DFT results

Crystal	Symmetry	Case	Functional	Remark	Result
Rh	Fm-3m	under a constant hydrostatic pressure of 8 GPa, in tension along [111], other stresses relaxed, stress and strain counted from the hydrostatic state	r2SCAN	run without spin, though a magnetic state lies lower at the highest stress	distance between the Rh-Rh neighbours that the load stretches most (at 0% tensile strain) 2.663 Å; distance between the Rh-Rh neighbours that the load stretches most (at 1% tensile strain) 2.679 Å; distance between the Rh-Rh neighbours that the load stretches most (at 2.5% tensile strain) 2.704 Å; distance between the Rh-Rh neighbours that the load stretches most (at 5% tensile strain) 2.745 Å; distance between the Rh-Rh neighbours that the load stretches most (at 7.5% tensile strain) 2.787 Å
sapphire (aluminum(III) oxide)	-	Zn-for-Al substitution, q = -1, defect density 1×10²⁰ cm⁻³, without phonon-carrier scattering, orientational average	HSE06 (partly with r2SCAN force constants) + T-matrix and Boltzmann transport	the same calculation in r2SCAN missed its lab check on dopants that give free carriers	lattice thermal conductivity at 300 K (with only the defect's mass change) 33.3 W/(m K)
dried non-crystalline SiO₂ with strained, surface-exposed Si and free OH at an areal density of 1.4 nm⁻²	-	Cl atom (bonded to Si of the surface) of reacted Si(nPr)Cl3 (split into C3H7Cl2Si (on O) and Cl (on Si)), 0.69 nm⁻² coverage	PBEsol ΔSCF on r2SCAN+rVV10 geometries	its lab check passed, but had no case like this; one small patch, and a learned potential made the glass; the surface is metastable, as it has a lower form; other products may be lower	core-level Cl 2p3/2 binding energy (from the vacuum level of the adsorbate-free surface, calibrated to one measured line) 206.02 eV
ZrNiAl-type AlPdY	-	cell and coordinates from the r²SCAN meta-GGA	r2SCAN + Boltzmann transport with a constant mean free path	this method missed its lab check; may not be converged; the bands' parts of the mean Hall coefficient nearly cancel, so unequal scattering could change even its sign; so anisotropic that a polycrystal's value can lie far from the mean	apparent carrier density from the size of the mean Hall coefficient at 295 K 12.2 ×10²² cm⁻³; Hall mobility at 295 K per nm of mean free path 0.391 cm²/(V s)
C2H4 adsorbed on Ru(0001) precovered with 9.8 CH per nm²	-	1.02 nm² cell	rev-vdW-DF2	this method missed its lab check on clean surfaces	adsorption energy (negative if bound) -1.10 eV; change in adsorption energy from the clean surface (positive if weaker) 0.36 eV
HfO₂:Ti (Pca2₁, Ti on 3.12% of cation sites)	-	stress-free boundary conditions, one quasirandom Hf₃₁TiO₆₄ simulation cell, whole-cell polarization switching that swaps polar and spacer layers	r2SCAN+rVV10	this method missed its lab check; real films switch at far lower fields	intrinsic coercive field from the path's steepest slope (forward) 15.6 MV/cm; intrinsic coercive field from the path's steepest slope (backward) 15.6 MV/cm
reaction MoH2(EtCp)2* + O* → MoH2(EtCp)* + cyclo[C(CH2CH3)(O)CHCHCHCH]* on Mo(110)	-	-	optB88-vdW//rev-vdW-DF2	the same calculation in rev-vdW-DF2 missed its lab check; the saddle is only one stage's, and another may be higher; the barrier may be too low, as DFT didn't follow the whole path; DFT didn't follow the whole path	activation barrier from the separately adsorbed reactants 1.96 eV
amorphous phase of InGaZnO₄ (3 K/ps quench)	-	O atom (bonded to 1 In, 1 Ga and 1 Zn; 2.87 Å from the defect) at an O vacancy (charge 0; the missing O was bonded to 2 In and 1 Zn; nearest metals Zn at 1.6 Å, In at 1.9 Å, In at 1.9 Å, Ga at 3.3 Å and Zn at 3.6 Å)	r2SCAN	such values missed their lab check; a learned potential made the glass	quadrupole coupling C_Q of ¹⁷O 4.38 MHz; field-gradient asymmetry η 0.77
pristine Cu(111)	-	tricarbonyl(2,3-dimethylbutadiene)ruthenium adsorbed on a full inhibitor layer of 3-hexyne (bound by hexyne → C6H9* + ½ H2; 2.7 per nm²), less one molecule per cell,, in-plane cell area 1.48 nm²	rev-vdW-DF2//r2SCAN+rVV10	not checked against measurements	molecular adsorption energy (negative if bound) -0.73 eV
SiO₂ on a 4H-SiC(112̄0) substrate	-	C atom (bonded to 4 Si at 1.75 to 1.93 Å; 1.7 Å from the defect's centre; 2.3 Å into the 4H-SiC from the interface) at a Si dangling bond (backed by three C) (charge +1; 1.1 Å into the 4H-SiC from the interface) in a stack	HSE06	one small model of the interface	intrinsic-atomic-orbital (IAO) charge of C (ground state) -1.08 e
beta-Si3N4	P63/m	Ge on Si's site next to a vacancy of N, on the N site with 3 Si neighbours at a mean 1.74 Å, net spin 1 μB at charge -2 and 0 μB at charge -3, in a metastable form at charge -3	HISS	such values missed their lab check	vertical emission energy if radiative (electron capture at charge -2) 0.10 eV; vertical photoionization energy (electron release from charge -3) 2.28 eV; vertical emission energy if radiative (hole capture at charge -3) 4.34 eV; vertical photoionization energy (hole release from charge -2) 6.53 eV
gas-phase dissociative ionization e⁻ + nPrNH2 → nPr⁺ (rearranged) + NH2 + 2 e⁻	-	parent molecule: propylamine	B2GP-PLYP-D3(BJ)//ωB97X-D3(BJ)	this method's mean absolute error is over its lab check's limit	thermochemical threshold energy at 0 K 10.68 eV
GaN	P63mc	Na on Ga's site at the threading mixed (a+c) dislocation, Burgers vector 1/3⟨11-23⟩, line along [0001], glide plane (1-100), lowest core structure found, one defect per 10.4 Å of line	r2SCAN	this method missed its lab check in Si; may not be converged with the cell's size; the clean core glided as it trapped holes	binding energy to the dislocation (positive if they attract, Fermi level 0.5 eV above the valence band) 4.11 eV; binding energy to the dislocation (positive if they attract, Fermi level 1.99 eV above the valence band) 2.41 eV
a free-standing (010) film of 8 cation layers cut from monoclinic (P21/c) ZrO2	-	bare	one-shot HSE06 on r2SCAN+rVV10 orbitals and geometries	not checked against measurements	surface energy (mean of both faces) 1.32 J/m2; energy relative to the bulk monoclinic (P21/c) phase 275.5 meV per cation
reaction Ir(MeCp)(chd)(g) + 3/4 HCHO(g) → Ir(s) + cyclo[C(CH2)CHCHCHCH](g) + C6H6(g) + 3/4 CH4(g) + 3/4 H2O(g)	-	chd: 1,3-cyclohexadiene	CCSD(T) with measured sublimation enthalpies	-	reaction enthalpy at 298 K -0.55 eV
dissociation of adsorbed CH₄ into CH₃* and H* on Si-terminated Mo₃Si(110)	-	-	RPBE//rev-vdW-DF2	not checked against measurements	reaction energy (each species adsorbed separately) 0.45 eV
Cu2O(100) with 5.6 bridging OH per nm² (a model of copper's native oxide)	-	reaction C2H3O2* + H2 → AcOH + H* at a full inhibitor layer of acetic acid (bound by AcOH + OH* → C2H3O2* + H2O; 5.6 per nm²), 1.43 nm² cell	r2SCAN+rVV10	the reference surface relaxed to a lower form	length of the new H-Cu bond in the product 1.57 Å
4H-SiC	P63mc	P on Si's site next to interstitial H, on the hexagonal site of Si, net spin 1 μB at charge +1 and 0 μB at charge 0, in a metastable form at charge +1	HISS	one charge is never the lowest (negative U); such values missed their lab check	vertical emission energy if radiative (electron capture at charge +1) 1.81 eV; vertical photoionization energy (electron release from charge 0) 3.65 eV; vertical photoionization energy (hole release from charge +1) 1.87 eV
non-crystalline In–Ga–Zn oxide with [In]:[Ga]:[Zn] = 4:1:1	-	O atom (bonded to 3 In and 1 Ga; 2.93 Å from the defect) at an O vacancy holding one H (charge +1; as H on metal; the missing O was bonded to 3 In and 1 Zn; nearest metals In at 2.0 Å, In at 2.2 Å, Zn at 2.3 Å, In at 2.4 Å and Zn at 3.2 Å)	r2SCAN	not checked against measurements; a learned potential made the glass; without the cell's charged background, about 0.2 eV higher per unit of positive charge; with the core hole its sign may differ	initial-state O 1s binding-energy shift (relative to its element's mean in the defect-free film) 0.31 eV; initial-state O 1s binding-energy shift (relative to the same atom without the defect) 0.16 eV
Co adatom on a free-standing 1H-WSe₂ monolayer with a nearest-neighbour Se divacancy in the top layer	-	adsorbed from above, 79-atom sheet supercell	r2SCAN+rVV10	-	highest filled level relative to the vacuum (on the atom's side) -5.17 eV; lowest empty level relative to the vacuum (on the atom's side) -4.23 eV
non-crystalline SiCN hydrogenated to 39 at.% H (cell formula Si₃₆N₂₂C₂₈H₅₄)	-	reaction Si-CH3 + H2O → Si-OH + CH4 of one molecule with one Si-CH3 bond, one representative site, d(Si–C) = 1.86 Å, attacked Si bound to 2 N + 2 C, leaving C to 3 H + 1 Si, ∠Si–C–X = 110°, 110°, 113°	rev-vdW-DF2 on r2SCAN+rVV10 geometries	not checked against measurements; the glass is a bond-switching model	energy of the molecule beside the bond before it reacts (relative to the free gas and the empty glass) -0.47 eV
non-crystalline In–Ga–Zn oxide with [In]:[Ga]:[Zn] = 1:3:2	-	O atom (neighbours Ga at 1.83 Å (which has 4 O), Zn at 1.92 Å (4 O), Zn at 1.92 Å (4 O); 3.5 Å from the defect) at an O vacancy (charge 0; the missing O was bonded to 2 In and 1 Ga; nearest metals Ga at 1.6 Å, In at 1.7 Å, In at 2.2 Å, Zn at 2.7 Å and Ga at 2.7 Å)	LAK ΔSCF on r2SCAN geometries	not checked against measurements; a learned potential made the glass	core-level O 1s binding-energy shift (relative to its element's mean in the defect-free film) -0.34 eV
single Al adatom on the Al_0.75Ge_0.25 surface alloy on Al(111) (alloyed in the top layer only)	-	-	transition-state theory on r2SCAN+rVV10	not checked against measurements; the added element's arrangement is assumed; only a scale, as the barrier is under 3 kT	rate per path of hopping in the easiest direction (100 °C) 2.2e+11 s⁻¹; rate per path of hopping in the easiest direction (250 °C) 5e+11 s⁻¹; rate per path of hopping in the easiest direction (400 °C) 8e+11 s⁻¹
the gas-phase dissociative electron attachment e⁻ + PMe2(NHMe) → PMe(NHMe) + CH3⁻	-	-	CCSD(T)//ωB97X-D3(BJ)	not checked against measurements	thermochemical threshold energy at 0 K 2.88 eV